| Compound | Symmetry | Case | Method | Remark | Result | expt. |
|---|---|---|---|---|---|---|
| Y2ScInN4 | P4mm | (110) surface, 9.5 Å film | DFT-PBEsol | - | computed lowest direct bandgap 1.083 eV | - |
| Sn3Ge4Si5 | P3m1 | neutral Ge-on-Sn antisite (site 3 of 3), 36-atom cell, from the pure elements | LAK | - | ΔE_f -0.36 eV | - |
| monoclinic Ga2O3(100) surface | - | 6.0 Å thick | vdW-DF2 | - | computed lowest direct bandgap 2.140 eV | bulk Ga2O3 (β, C2/m): smallest direct gap 4.9 eV (ARPES) |
| In2GaSb3Te9 | - | sheet | RPBE | doubtful: it includes the strain energy of another functional's geometry | mixing energy relative to isostructural InSbTe3 and GaSbTe3 sheets -0.186 meV atom⁻¹ | - |